monoclinic In$_{2}$Si$_{2}$O$_{7}$ (space group P2$_{1}$/m) (uniaxial strain ε = -0.75% along [100]) was studied in DFT-PBEsol, where its conduction-band effective mass equals 0.32 m₀.
Cu4Rh2NiAl7 (space group C2/m) (on the lattice of Ru4Rh2NiAl7) was studied in HISS, where its theoretical band-gap energy equals 0.00 eV.
Within DFT-PBEsol, Ag5Sn2 (space group P-1) is found to have an atomic volume of 18.7 Å³/atom.
Within DFT (LDA), Co2Ga2Se5 (space group P-3m1) (at 4.5 GPa) is found to have a magnetic moment per atom of 0.11 μB/atom.
monoclinic RuNiCo$_{4}$ (space group C2/m) was studied in HSE03, where its density of states within about 0.2 eV of the Fermi energy equals 0.337 states/eV per atom, its spin polarization near the Fermi level equals -39.00 % and its maximum site-projected spin moment equals 2.133 μB.
Within DFT-HSE06, tetragonal AlB$_{4}$N$_{5}$ (space group I$\bar{4}$m2) (under biaxial strain of -0.5% in the (100) plane) is found to have a theoretical minimum direct energy gap of 5.031 eV, an elastic strain energy of 1.041 meV atom⁻¹ and a mean in-plane stress σ$_{∥}$ (positive = tensile) of -4.699 GPa.
Within DFT-r2SCAN, tetragonal Al$_{3}$NbMo$_{4}$ (space group P4/mmm) ((100)-plane biaxial strain: -1.5%, cell clamped out of plane) is found to have a density of states within about 0.2 eV of the Fermi energy of 0.558 states/eV per atom, an elastic strain energy of 11.19 meV atom⁻¹ and a mean in-plane stress σ$_{∥}$ (positive = tensile) of -7.479 GPa.
trigonal MoTiGaC (space group P$\bar{3}$m1) was studied in r2SCAN+rVV10, where its density of states within about 0.2 eV of the Fermi energy equals 0.289 states/eV per atom.
In experiments on MnCo2Sn (Fm-3m), the ordered moment is 3.6 μB (L2_1, for Mn). Within DFT (LDA), Heusler MnCo$_{2}$Sn is found to have a density of states within about 0.2 eV of the Fermi energy of 0.323 states/eV per atom, an average v$_{F}$ of 5.305 10⁵ m/s, a spin polarization near the Fermi level of 78.64 %, a maximum site-projected spin moment of 3.058 μB, a magneto-crystalline anisotropy energy per atom (positive values indicate an easy axis) of 0.000 meV atom⁻¹ and a MCA energy density (+ easy axis, − easy plane) of 0.000 MJ/m³.
Hf3S2Te4 (space group P3m1) was studied in DFT (LDA) (remark: doubtful: it includes the strain energy of another functional's geometry), where its formation energy from the elements equals -1.08 eV atom⁻¹.
rhombohedral Sr$_{3}$CoPtO$_{6}$ (space group R$\bar{3}$c) was studied in DFT-PBEsol, where its magnetic moment per atom equals 0.27 μB/atom.
monoclinic Cd$_{5}$HgS$_{3}$Te$_{3}$ (space group Cm) (under biaxial strain of -1.6% in the (001) plane) was studied in DFT-HSE06, where its distance from mercury to the furthest atom in its first coordination sphere equals 2.778 Å and its ε$_{zz}$ (z normal to the (001) plane) equals 1.754 %.